Simulation summary

α-quartz-type gallium(III) arsenate, Cl_O, site 6c at 0.1 0.7 0.79
functional: r2SCAN with HSE06 band edges
emission linewidth at 300 K for hole capture by the -1 charge state: 0.68 eV

MgCd4Se5 (I-4), Se on Cd's site
functional: HSE06
double donor level (2+/+) above Ev: 0.31 eV
double donor level (2+/+) below Ec: 1.63 eV
donor level (+/0) above Ev: 0.59 eV
donor level (+/0) below Ec: 1.34 eV
acceptor level (0/-) above Ev: 1.78 eV
acceptor level (0/-) below Ec: 0.16 eV

W₂CoB₂ (No. 71), (001) surface plane, half a layer of CoB₂ termination above W
functional: r²SCAN
change in distance of the outermost B atoms from the slab midplane on relaxation: -0.25 Å
change in distance of the outermost Co atoms from the slab midplane on relaxation: -0.04 Å

C5H8LiNO4 (P1)
functional: r2SCAN+rVV10
area-normalized exfoliation energy: 29.9 meV/Å^2
layer exfoliation energy (ΔE_exf): 32 meV/atom
depth of the monolayer valence band maximum below the vacuum level: 5.95 eV
depth of the monolayer conduction band minimum below the vacuum level: 0.71 eV
monolayer thickness excluding van der Waals radii: 6.49 Å

wolframite InTaO4 (P2/c), neutral Ta vacancy, Ta-rich
functional: r²SCAN
E_f (unrelaxed): 19.53 eV
change in total magnetic moment: 1 Bohr magnetons

Bi₀.₇₅Y₀.₂₅VO₄ (No. 141), disordered solid solution
functional: HSE06
calculated band gap with SOC: 3.83 eV
calculated Eg bowing factor: 1.11 eV
SOC-corrected bandgap bowing parameter: 1.31 eV

alpha-quartz silicon(IV) oxide, As_Si–Sn_Si
functional: HSE06
binding energy (neutral defects, positive if bound): 0.26 eV

AgAuBr₂ (No. 12)
functional: r2SCAN+rVV10
calculated band gap of the monolayer: 2.32 eV
calculated Eg,dir (monolayer): 2.35 eV
calculated Eg (monolayer, with SOC): 2.21 eV

Pt7Zn12 (Pbam), (110) surface, ending in Zn over Pt, half a plane of Zn, Pt, Zn, Pt, Zn, half a plane of Zn, PtZn2 and Zn
functional: r²SCAN
change in distance of the outermost Zn atoms from the slab midplane on relaxation: -0.24 Å

BaAl4Se7 (Pc), (010) surface, ending in Se (out of 3 Se) over Se
functional: r2SCAN+rVV10
energy of filled surface states above the top of the valence band: 0.49 eV
bulk CBM minus lowest unoccupied surface-state energy: 0.17 eV
directionally averaged tensile surface stress: 0.4 N/m

digallium pentatelluride (No. 36), Va_Te, site 4a at 0 0.14 0.57
functional: r2SCAN+rVV10 with HSE06 band edges
remark: further charges may be stable
zero-phonon line energy E_ZPL for capture of a hole by the defect with charge -2: 0.94 eV
E_rel (h⁺ capture at q = -2): 0.49 eV
average vibrational quantum for hole capture by a center of charge -2: 8 meV
Huang–Rhys factor S (lower bound, hole capture, q = -2): 60.7
classical barrier ΔEb for non-radiative hole capture in the -2 charge state: 0.11 eV
peak emission energy Eem for hole capture at charge -2 (if radiative): 0.45 eV

LaCu₂Ge₂ (No. 139), (103) surface plane, Cu termination above Ge
functional: r²SCAN
work function Φ: 3.9 eV

BaAg₂GeSeS₃ (No. 1), (11-1) surface plane, Ag termination above SeS, from the bulk band edges
functional: r2SCAN+rVV10
CBM depth below vacuum: 3.8 eV

Ba2RhPdIn6 (Immm), (011) surface, ending in half a plane of Pd over Ba
functional: r²SCAN
directionally averaged tensile surface stress: 0.7 N/m

cuprite (red copper oxide), Zn_Cu–Hᵢ
functional: HSE06
double donor level (2+/+) above Ev: 0.12 eV
double donor level (2+/+) below Ec: 1.91 eV
donor level (+/0) above Ev: 0.56 eV
donor level (+/0) below Ec: 1.47 eV
acceptor level (0/-) above Ev: 1.99 eV
acceptor level (0/-) below Ec: 0.04 eV

cubic iron monogermanide, isolated Bi solute atom
functional: r²SCAN
remark: it replaces Ge
solution energy E_sol at solute saturation: 2.23 eV
ΔV: 16.2 Å³ per solute atom

Ba₈In₈O₁₉ (No. 8), C_O, site 4b at 0.28 0.39 0.22
functional: r2SCAN with HSE06 band edges
donor level (+/0) above Ev: 1.95 eV
donor level (+/0) below Ec: 0.56 eV
transition level (0/2-) above Ev: 2.08 eV
transition level (0/2-) below Ec: 0.43 eV

Ba₂Bi₂O₂S₃ (No. 12), (010) surface plane, S (out of Ba₂Bi₂O₂S₃) termination above Ba₂Bi₂O₂S₂ (out of Ba₂Bi₂O₂S₃) and Ba₂Bi₂O₂S₃, from the bulk band edges
functional: HSE06
IP: 5.1 eV

TbAl₃Cl₁₂ (No. 151), (10-12) surface plane, Cl termination above Cl and 2 Cl, from the bulk band edges
functional: HSE06
remark: 4f levels left out
IP: 8.8 eV

InSiSe₃ (No. 12), S_Se, site 4i at 0.31 0 0.39, in the growth that favours it most
functional: r2SCAN+rVV10 with HSE06 band edges
defect formation energy ΔHD,q (q = +2, EF = EV): 0.15 eV
defect formation energy ΔHD,q (q = 0, EF = EV): 0.08 eV

Fe₂VGa (No. 225)
functional: r²SCAN
calculated band-gap energy: 0.0 eV

La₄Si₂O₇S₃ (No. 141), S_O, site 8e at 0 0.25 0.14, in the growth that favours it most
functional: r2SCAN with HSE06 band edges
defect formation energy ΔHD,q (q = 0, EF = EV): 1.31 eV
defect formation energy ΔHD,q (q = -1, EF = EV): 5.38 eV
defect formation energy ΔHD,q (q = -2, EF = EV): 8.57 eV

ordered ZnSnAs₀.₅P₁.₅ (No. 5), (100) surface plane, half a layer of P termination above ZnSn, from the bulk band edges
functional: r²SCAN
CBM depth below vacuum: 4.3 eV

Hf₃NbO (No. 221), (111) surface plane, half a layer of O termination above Hf₃Nb
functional: r²SCAN
E_surf: 2.0 J m-2

Y₄Ru₃Au (No. 123), neutral Va_Y, site 2g at 0 0 0.36, Y-rich
functional: r²SCAN
remark: ends as Ru on Y's site beside a vacancy of Ru
defect formation enthalpy ΔHf: 3.3 eV

BiTeI (P21/m), Mn on Bi's site
functional: r2SCAN+rVV10 with HSE06 band edges
number of unpaired spins in charge state +1: 3
number of unpaired spins in charge state 0: 4
number of unpaired spins in charge state -1: 5

CoSn₂O₅ (No. 63), (110) surface plane, 2 O termination above O
functional: r2SCAN+U
E_surf: 0.9 J m-2

MgO (Fm-3m), F on O's site next to Ga on Mg's site
functional: HSE06
transition level (2+/0) above Ev: 4.69 eV
transition level (2+/0) below Ec: 1.85 eV

CaCu2O3 (Pmmn), (110) surface, ending in half a plane of O over Cu, O and Ca
functional: r²SCAN
bulk CBM minus lowest unoccupied surface-state energy: 0.50 eV
directionally averaged tensile surface stress: -0.4 N/m

BiPdTe (P213), (111) surface, ending in half a plane of Bi over 3 Te
functional: r2SCAN+rVV10
work function Φ: 4.6 eV

Fe₂InO₄ (No. 13), (30-1) surface plane, O (out of InO₂) termination above Fe, O (out of InO₂), Fe, O, InO (out of InO₂), O, Fe, O, InO (out of InO₂) and O
functional: r²SCAN
energy of filled surface states above the top of the valence band: 0.15 eV
directionally averaged tensile surface stress: 2.3 N/m

wolframite-type InVO4 (P2/c), (010) surface, ending in 2 O over In
functional: r²SCAN
directionally averaged tensile surface stress: 0.7 N/m